Simulation summary

At the PBEsol level, the Mg-Sc-Ti compound MgScTi [I4mm, tetragonal] shows an orientationally averaged ρλ figure of merit of 21.27 10⁻¹⁶ Ω m², an in-plane ρ0 × λ (⊥ c) of 17.53 10⁻¹⁶ Ω m², a c-axis resistivity–mean free path product of 37.16 10⁻¹⁶ Ω m², a Poisson's ratio νH in the Hill approximation of 0.245, a longitudinal sound velocity vl (polycrystalline) of 6.019 km/s and a transverse sound velocity vt of the polycrystalline aggregate of 3.496 km/s.